Task: estimate the r²SCAN on r²SCAN+rVV10 geometries result for a C atom (bonded to H and 2 C; C-C 1.37 to 1.44 Å) of intact adsorbed pyrrole on dehydrated amorphous SiO2 with strained, exposed Si sites and 1.4 free OH/nm² (0.69 nm⁻² coverage) (remark: one small patch, and a learned potential made the glass; the surface is metastable, as it has a lower form).
Answer: Bader charge of C (ground state) -0.12 e